Computed values

O out-diffusion at the Ni/Si-terminated NiSi(010) surface, b<a<c axes, the most weakly bound of 6 adsorbed O atoms per cell (10.4 atoms/nm²), the others staying on the surface, from the minimum-energy site in the 2.15–4.3 Å depth range to the minimum-energy site in the 0–2.15 Å depth range by r²SCAN+rVV10 + harmonic transition-state theory on rescaled rev-vdW-DF2 geometries and vibrations (remark: not checked against measurements) => log10 k (k in s⁻¹) at 200 °C 9.2, log10 k (k in s⁻¹) at 300 °C 9.8, log10 k (k in s⁻¹) at 400 °C 10.3
GaN(10-10) passivated with one NH₂ group per top-layer Ga and one H atom per top-layer N, reaction N-H* + GaCl3 → N-GaCl2* + HCl (first ligand exchange), lateral cell size 0.99 nm² by transition-state theory on RPBE//r²SCAN+rVV10 (remark: r2SCAN+rVV10 missed its lab check on barriers) => log10 of the rate constant (s⁻¹) for reaction from the adsorbed state at 100 °C 5.0, log10 of the rate constant (s⁻¹) for reaction from the adsorbed state at 200 °C 6.5, log10 of the rate constant (s⁻¹) for reaction from the adsorbed state at 300 °C 7.5, log10 of the rate constant (s⁻¹) for reaction from the adsorbed state at 400 °C 8.1
bare MgO(100), ligand transfer O* + PCl3 → O-PCl2* + Cl*, which hands Cl to a top Mg atom (originally bonded to 5 O), 1.41 nm² cell by r²SCAN+rVV10 => ΔZPE_ads (before reaction) 0.02 eV, ΔE_ZPE for the reaction, from isolated reactants to product 0.04 eV
monoclinic ZrO₂, Ir atom occupying a Zr lattice site, charge +3, spin 2, about C1 symmetry, nucleus: O with 1 Ir at 1.98 Å and 3 Zr at 2.21 to 2.46 Å, 1.98 Å from the atom with the most spin by PBEsol on HSE06 geometries (remark: not a gapped ground state in this method) => isotropic ¹⁷O hyperfine constant A_iso -2.07 MHz, electron–nuclear dipolar coupling constant T for ¹⁷O (A∥ = A_iso + 2T) -2.93 MHz, ¹⁷O NQCC -4.07 MHz, ∫(ρ↑ − ρ↓) dV over the atom's Voronoi cell 0.157 electrons
Al₃Pt₂ [P-3m1, trigonal] by PBEsol on rescaled r²SCAN geometries => bulk electronic density of states at E_F 0.176 states/(eV atom)
theta-Al₂O₃, complex formed by a F atom occupying an O lattice site and the O vacancy, charge 0, spin 1/2, on the O site with 3 Al at a mean 1.83 Å and the O site with 3 Al at a mean 1.79 Å, about C1 symmetry, nucleus: O with 3 Al at 1.75 to 1.89 Å, 3.09 Å from the atom with the most spin by DD-PBE0 on HSE06 geometries => isotropic ¹⁷O hyperfine constant A_iso -37.6 MHz, electron–nuclear dipolar coupling constant T for ¹⁷O (A∥ = A_iso + 2T) -4.84 MHz, ¹⁷O NQCC 2.81 MHz, ∫(ρ↑ − ρ↓) dV over the atom's Voronoi cell 0.038 electrons
clean m-HfO₂(001), C atom (bonded to H, O and 2 C) of intact adsorbed iPrOH, areal coverage of 0.95 per square nanometer by HSE06 ΔSCF on r²SCAN+rVV10 geometries (remark: not checked against measurements; the surface is metastable, as it has a lower form; at best metastable, as a reacted form is lower; a bond of the surface opens) => ΔBE(C 1s) vs. gas-phase iPrOH C bonded to H, O and 2 C 0.47 eV
silicon-rich hydrogenated amorphous silicon nitride (SiN:H) with 13% H (modelled as Si52N56H16), reaction Si-Si + NH3 → Si-NH2 + H-Si of one molecule with one Si-Si bond, at one 2.36 Å bond picked as typical, with the attacked Si bonded to 1 H, 2 N and 1 Si, and the leaving Si to 3 N and 1 Si at angles of 104°, 107° and 116° to the bond, in the product by r²SCAN+rVV10 (remark: the glass is a bond-switching model) => Bader charge on the attacked Si atom 3.02 e, Bader charge of the leaving silicon 3.01 e, Bader charge on the N atom of the molecule -1.70 e, Bader effective charge of the H atom that undergoes transfer -0.71 e
α-cristobalite SiO2(101) with 4.9 single silanols per nm², band of the antisymmetric C-H stretch of CH3 bonded to N (the lower in wavenumber of 2 such; 7 modes per cell) at the reacting site after the step O-H* + Mo(NMe2)4 → O-Mo(NMe2)3* + HNMe2, 1.6 nm² cell by DFT (PBEsol) (remark: not checked against measurements; the product may have lower forms; rough, from few k-points) => absolute IR intensity A per cell (E ∥ surface, both directions summed) 120 km/mol
ZrBr₂* + H* → ZrBr* + HBr* on Al-terminated D0₂₃-ZrAl₃(110) by optB88-vdW//rev-vdW-DF2 (remark: the same calculation in rev-vdW-DF2 missed its lab check) => transition-state energy relative to the separately adsorbed reactants 2.03 eV
Mg-doped GaAlAs₂ (P-4m2, 3.12% of Al sites substituted, 3.4×10²⁰ cm⁻³), ordered alloy, periodically repeated neutral dopants, lattice constants fixed at the undoped r2SCAN values, no SOC by TASK on r²SCAN geometries (remark: not checked against measurements) => undoped-host Γ-valley offset E_Γ − E_c 0.161 eV, doping shift ΔE_Γ − ΔE_c of the CB valley at Γ relative to the band edge -0.006 eV, energy of the conduction valley at 0.94 of the way from Γ to M relative to the band edge in the undoped host 0.354 eV, Δ energy of the conduction valley 0.94 of the way from Γ to M above the CBM, doped vs. undoped 0.001 eV
the reaction MoCp(CO)2(NO)* → Mo(cyclo[CCHCHCHCH])(CO)2(NO)* + H* on Mo(110) precovered with 9.1 CO per nm², 1.75 nm² cell by harmonic transition-state theory on r²SCAN+rVV10//rev-vdW-DF2 (remark: the same calculation in rev-vdW-DF2 missed its lab check on clean surfaces' barriers; the barrier may be too high, as the path starts above the reactants' lowest state; the layer rearranges into a higher form than its reference, and a lower one may exist; any barrier to entering the layer is left out; may be too fast, as any rise to the separated fragments isn't counted) => log10 of the reactive uptake coefficient at 300 °C, excluding site blocking by the layer 0.0
wurtzite ZnO [P6₃mc, hexagonal], C atom occupying an O lattice site, charge state +4, off-site C (interstitial–vacancy-like), free-carrier scattering neglected, defect concentration 1×10²⁰ cm⁻³ by HSE06 (partly with r²SCAN force constants) + T-matrix and Boltzmann transport (remark: the same calculation in r2SCAN missed its lab check on dopants that give free carriers; the defect's scattering is probably a little low; from a small supercell, whose images affect the defect strongly; the longest shear waves are probably too slow; rough, as an atom is too loosely held to be harmonic; the force constants are rough) => mean defect scattering rate of 0.5 THz phonons 3.4 ns⁻¹, mean defect scattering rate of 1 THz phonons 150 ns⁻¹
TiZrPb₂O₆ [R3m, rhombohedral], Co atom occupying a Zr lattice site by r2SCAN meta-GGA (remark: this charge state isn't settled) => shortest Co–O bond length, q = +4 1.79 Å, distance of the Co atom from the lattice site, charge +4 0.21 Å, shortest Co–O bond length, q = +1 1.78 Å, distance of the Co atom from the lattice site, charge +1 0.24 Å, shortest Co–O bond length, q = 0 1.83 Å, distance of the Co atom from the lattice site, charge 0 0.25 Å
(10-14) facet of MgCl₂, reaction Mg(SMe2)* + 2 Cl* → Mg vacancy + MgCl2(SMe2)(g) at a top Mg atom (originally bonded to 5 Cl), A = 1.56 nm² per surface cell by rev-vdW-DF2//r²SCAN+rVV10 (remark: not checked against measurements) => ΔE_des of the etch product 2.98 eV
InGaZnO₄ quenched into the amorphous state at 270 K ps⁻¹, O atom (bonded to 1 In, 2 Ga and 1 Zn; 3.60 Å from the defect) at interstitial H (charge +1; as a hydroxyl; nearest metals Ga at 2.4 Å, Zn at 2.5 Å, Ga at 3.2 Å, Ga at 3.3 Å and In at 3.4 Å) by HSE06 on r²SCAN geometries (remark: such values missed their lab check; a learned potential made the glass) => C_Q (e²qQ/h) of ¹⁷O 4.62 MHz
Ru [P63/mmc], randomly placed In atoms on Ru sites, 12.0 per 100 lattice sites, atoms at rest, averaged over directions by PBEsol + Kubo-Greenwood => residual (zero-temperature) resistivity 78.1 μΩ cm, concentration-normalised residual resistivity of the defects 6.5 μΩ cm per % of sites
h-BN [P6₃/mmc, hexagonal], complex formed by a B antisite on the N site and a C atom occupying a N lattice site, at the measured lattice, charge 0, spin 1/2, about C1 symmetry, nucleus: B with 3 B at 1.59 to 1.76 Å and 1 C at 1.87 Å, part of the defect and with the most spin by PBEsol on HSE06 geometries => isotropic ¹¹B hyperfine coupling constant 12.9 MHz, dipolar hyperfine coupling T of ¹¹B (A∥ = a_iso + 2T) 24.0 MHz, nuclear quadrupole coupling constant of ¹¹B -3.70 MHz, ∫(ρ↑ − ρ↓) dV over the atom's Voronoi cell 0.353 electrons
reaction WOF₄ + CH₃CH(CH₃)OH → WO(CH₃CH(CH₃)O)F₃ + HF in the gas phase by ωB97M-V//ωB97X-D3(BJ) => κ_Eckart (highest TS, 100 °C) 1, κ_Eckart (highest TS, 200 °C) 1, κ_Eckart (highest TS, 300 °C) 1, κ_Eckart (highest TS, 400 °C) 1
β-Si₃N₄(10-10) (NH₂: 4.5 nm⁻², NH: 4.5 nm⁻²), band of the antisymmetric N-H stretch of NH2 bonded to Si (2 modes per cell) at the reacting site after the step N-H* + HfCl4 → N-HfCl3* + HCl, A_cell = 1.3 nm² by DFT (PBEsol) (remark: not checked against measurements; the product may have lower forms) => infrared intensity per cell for polarization perpendicular to the surface 0.2 km/mol
TS of the ligand exchange SnH₃(CH₃)(g) + AlH₃(g) → SnH₄(g) + AlH₂(CH₃)(g), on the singlet surface by ωB97X-D3(BJ) => Sn···C separation in the bond undergoing cleavage 2.49 Å, Mayer bond order of the breaking Sn–C bond 0.46, Al···H separation in the bond undergoing cleavage 1.67 Å, Mayer bond order of the breaking Al–H bond 0.54, r(Sn–H) for the bond being formed 2.00 Å, Mayer bond order (MBO) of the Sn–H bond being formed 0.35
the aqueous cleavage of the Si-Si bond of Si(OH)3-SiF3 (a cluster model of silicon) by water, 3 further explicit waters, in pure water, associative path by r²SCAN-D4/SMD//B3LYP-D4 (remark: this method missed its lab check) => ΔG(separated reactants → product complex) at 25 °C -110.6 kJ/mol
ceria (CeO2) [Fm-3m], Ru on Ce's site by HSE06 hybrid DFT => shortest Ru–O bond length, q = +1 1.91 Å, distance of the Ru atom from the lattice site, charge +1 0.34 Å, shortest Ru–O bond length, q = -1 1.94 Å, distance of the Ru atom from the lattice site, charge -1 1.00 Å, shortest Ru–O bond length, q = -2 1.93 Å, distance of the Ru atom from the lattice site, charge -2 1.02 Å
otherwise H-covered Si(110), band of the Si-H stretch of SiH bonded to three Si (4 modes per cell) beside the reacting site before the step GeCl4(g) → GeCl3* + Cl* (at two bonded surface atoms (bare Si and bare Si)), 1.3 nm² cell by r²SCAN+rVV10 => harmonic vibrational frequency (intensity-weighted average) 2141 cm-1, anharmonic frequency (Morse estimate) 2060 cm-1, harmonic wavenumber ν̃ of the deuterated analogue (D instead of H) 1539 cm-1